- perovskite SrTiO3 with 1 Hf for Ti in 4 formula units, (110) film at 0% biaxial strain, space group P1, pseudocubic axes a ≤ b: r2SCAN+rVV10 (remark: not checked against measurements; for one orientation of the dopants; the cell is polar, so this may be a frozen ferroelectric's response; omits the quantum motion that keeps real SrTiO3 non-polar; includes local shifts around the defects) ionic polarisation using formal charges 11.2 μC cm⁻²
- gas-phase dissociative electron attachment e⁻ + AlMe(iPr) → Al(iPr) + CH3⁻: CCSD(T)//ωB97X-D3(BJ) (remark: not checked against measurements) thermochemical onset at 0 K 1.80 eV
- B19 WIr, r2SCAN-relaxed structure, b < a < c: HSE06 + Boltzmann transport with a constant mean free path (remark: the same calculation in r2SCAN missed its lab check) apparent carrier density 1/(e·abs(⟨R_H⟩)) at 295 K 4.24 ×10²² cm⁻³, Hall mobility per nm of mean free path at 295 K 1.89 cm²/Vs
- N_O in amorphous In-Zn oxide (In:Zn = 1:5), O site originally coordinated by four Zn atoms at 1.93, 1.99, 2.04 and 2.07 Å: HISS (remark: a learned potential made the glass; not checked against measurements, and a related check on crystals missed; a single hole may be bound too weakly; one site in one model) effective correlation energy U -0.40 eV
- a-La2Si2O7, reaction Si-O + H2O → Si-OH + H-O of one molecule with one Si-O bond, at one 1.61 Å bond picked for a low transition state, with the attacked Si bonded to 4 O, and the leaving O to 1 Si and 2 La at angles of 115° and 144° to the bond, at the transition state: r2SCAN+rVV10 (remark: a learned potential made the glass; other bonds change too; the highest of 2 saddles; the attacked bond doesn't fully break) imaginary wavenumber ν̃‡ with the spectator glass atoms fixed 106 cm^-1, Si···O separation of the attacked centre and the leaving atom 1.71 Å, distance between the attacked Si and the O of the molecule 2.33 Å, distance between the attacking molecule's oxygen and the transferring hydrogen 2.38 Å, distance between the leaving O and the transferred H 0.97 Å
- fcc Ni, substitutional Ti impurity: RPBE (remark: this method missed its lab check) formation energy change ΔE_form for a -1.5% hydrostatic change in cell volume 63 meV, formation energy change ΔE_form for a +1.5% hydrostatic change in cell volume -60 meV, change in defect formation energy at -2% biaxial strain in the (111) plane 123 meV, change in defect formation energy at +2% biaxial strain in the (111) plane -111 meV, change in defect formation energy at -1% strain under uniaxial stress along [100] 11 meV, change in defect formation energy at +1% strain under uniaxial stress along [100] -12 meV
- C1 Si1 [F-43m], B_C at the (111) intrinsic stacking fault, net charge -1, measured from its energy in the bulk on whichever side of the polar fault is lower in energy: r2SCAN (VASP) (remark: not checked against measurements; uncertain by about 0.01 eV from the potential step across the fault) relative defect energy ΔE at a hexagonal (h) site 0.3 Å from the fault mid-plane towards the anion-polar face 0.064 eV, site energy at 2.2 Å from the fault center toward the cation face (hexagonal stacking) 0.219 eV, relative defect energy ΔE at a cubic (k) site 2.8 Å from the fault mid-plane towards the anion-polar face -0.038 eV, site energy at 4.7 Å from the fault center toward the cation face (cubic stacking) 0.244 eV, site energy at 12.3 Å from the fault center toward the cation face (cubic stacking) 0.244 eV
- the aqueous reaction H2O2 + SiH(GeH3)(SiH3)2 → H2O + SiH(SiH3)2(OGeH3), undissociated molecules at 1 mol/L in pure water, no explicit solvent: ωB97M-V/SMD//B3LYP-D4 (remark: checked against only a few measurements) ΔG_rxn at 25 °C -403.6 kJ mol⁻¹, electronic energy change of the reaction -417.6 kJ mol⁻¹